Computed values

tetragonal IrPd (space group P4/mmm, No. 123), (110) face, 3.9 Å thick layer | MACE-MPA-0 (machine-learned potential) | surface energy σ: 1.90 J/m²
rock-salt AlN | DFT-LDA | max. Γ phonon freq. (computed cell): 731.1 cm^-1
1T-HfSe2 (space group P-3m1, No. 164) | PBE+D3(BJ) | mean atomic volume: 24.3 A^3/atom
ZrTiSi4 (space group F222), Ta substituting for Zr, 1 in 6 | DFT-LDA (remark: doubtful: it includes the strain energy of another functional's geometry) | substitution energy E_sub: 0.04 eV
rhombohedral InO3Sc (space group R-3, No. 148) | GGA-PBE (remark: doubtful) | directionally averaged hole effective mass (harmonic mean): 1.868 m_0
rhombohedral Fe3Ni4 (space group R3m, No. 160) | r²SCAN | mean density of states in a window of roughly ±0.4 eV centred on EF: 0.922 states/eV per atom | spin polarization P close to the Fermi level: -69.83 % | maximum local spin moment: 2.920 μB
orthorhombic CoNi2Si6 (space group Immm, No. 71), neutral C in an interstitial position, 36-atom cell, chemical potentials of the pure elements | GGA-PBEsol | formation energy: 4.02 eV
monoclinic HfO8TiV2 (space group Cm, No. 8) | GGA-PBEsol | average distance from V to its 5 nearest neighbors: 1.902 Å
orthorhombic NaO4Cl (space group Cmcm), (001) surface, 7.1 Å film | PW91 | EA: 1.59 eV
4H-ZnS (space group P63mc) | r²SCAN | calculated largest spacing between adjacent energy levels near the Fermi level: 2.757 eV | calculated gap between the highest occupied and lowest unoccupied levels: 2.757 eV; vs experiment: band gap 3.85 eV (4H)
tetragonal Al4AuCu (space group I422, No. 97) | PET-OMat-S (machine-learned potential) | GH: 19.58 GPa | Hill-averaged Young's modulus: 55.07 GPa | C11: 135.5 GPa | C12: 84.63 GPa | C13: 75.30 GPa | C33: 138.6 GPa
trigonal AsIn3PSb (space group P3m1, No. 156), (11-20) face, 4.3 Å thick layer | GGA-PBE | ionisation energy: 4.98 eV
cubic C (space group Fd-3m, No. 227), substitutional As, 1 out of 54 | DFT-LDA | calculated largest spacing between adjacent energy levels near the Fermi level: 3.818 eV | calculated gap between the highest occupied and lowest unoccupied levels: 0.000 eV; vs experiment: undoped C (diamond, Fd-3m): band gap 5.5 eV (bulk)
tetragonal N5Ti4Zr4 (space group P-4m2, No. 115), C on the N site (next to 2 Ti and 4 Zr), x_C = 20% | rSCAN | mean density of states in a window of roughly ±0.4 eV centred on EF: 0.553 states/eV per atom
BiSbSe2Te (space group C2/m), sheet, 2 layers | PBE0@PBE | ionisation energy: 5.75 eV
rhombohedral FNiV (space group R3m, No. 160), (11-20) face, 5.2 Å thick layer | DFT-LDA | vacuum work function: 4.61 eV